the gas-phase insertion SiCl(CH3)3 + SiH2 → CH3Si(CH3)2SiH2Cl by ωB97X-D3(BJ) → first reactant's reacting Si–Cl bond length 2.08 Å, Mayer bond order in reactant 1 of the Si–Cl bond involved in the reaction 1.09, Hirshfeld partial charge on the Si atom of the first reactant 0.39 e
the gas-phase ligand exchange SiBr4 + Al(CH3)2Cl → SiBr3Cl + Al(CH3)2Br by ωB97X-D3(BJ) → r_Si–Cl (new bond in product 1) 2.02 Å, Mayer bond index for the Si-Cl bond formed in the first product 1.26, Hirshfeld charge of Si in the first product 0.28 e, length of the newly formed Al–Br bond in the second product 2.27 Å, Mayer bond order of the new Al-Br bond in the second product 1.12, Hirshfeld charge on Al in the second product 0.55 e
transition state for the gas-phase silylation reaction SiCl(CH3)3 + Si2H6 → CH3Si(CH3)2SiH3 + SiH3Cl, on the singlet potential energy surface by ωB97X-D3(BJ) → incipient Si–Cl bond distance 2.43 Å, Mayer bond order of the forming Si-Cl bond 0.53
gaseous SiBrCl3 by PBE0-D3(BJ) → silicon-chlorine bond length 2.02 Å, silicon-bromine bond length 2.18 Å
pre-reaction complex of the gas-phase reaction HCl + SiH(NH2)3 → H2 + SiCl(NH2)3, singlet; second reactant: a molecular model of a hydride on nitride; surface modeled: silicon nitride by ωB97X-D3(BJ) → r_Si–Cl (bond formed during the reaction) 3.87 Å, MBO(Si–Cl) for the bond formed during the reaction 0.03
saddle point for the gas-phase SiCl4 + SiH(CH3)3 → SiHCl3 + SiCl(CH3)3 ligand-exchange reaction, on the singlet potential energy surface by ωB97X-D3(BJ) → d(Si–Cl) of the breaking bond 2.36 Å, breaking-bond Si-Cl MBO 0.65, d(Si–H) of the breaking bond 1.78 Å, breaking-bond Si-H MBO 0.32, incipient Si–H bond distance 1.52 Å, Mayer bond order of the forming Si-H bond 0.61
saddle point for the gas-phase SiH2Cl2 + AlH3 → SiH3Cl + AlH2Cl ligand-exchange reaction, on the singlet potential energy surface by ωB97X-D3(BJ) → d(Si–Cl) of the breaking bond 2.40 Å, breaking-bond Si-Cl MBO 0.58, d(Al–H) of the breaking bond 1.70 Å, breaking-bond Al-H MBO 0.40, incipient Si–H bond distance 1.65 Å, Mayer bond order of the forming Si-H bond 0.52
the intermediate in the aqueous cleavage of the Si-Cl bond of Si(OSiH3)(OH)2-Cl (a cluster model of SiO2 with leftover Cl) by HF, 3 further explicit waters, etchant at 1 mol/L, associative path; at this point: adduct by B3LYP-D4/C-PCM → d(Si–Cl) for the bond to the leaving group 2.427 Å, new Si–F bond length 1.692 Å, ∠(new ligand–central atom–leaving group) 176 °